Simulation summary

Formula, Symmetry, Method, Remark, Enthalpy of mixing ΔH_mix from the Cmmm end members Pd3Cu5 and Pd3Au5 [meV/atom]
Pd3Cu3Au2, Cmmm, r2SCAN, doubtful: the cell and its end members may not have kept one structure, -17.47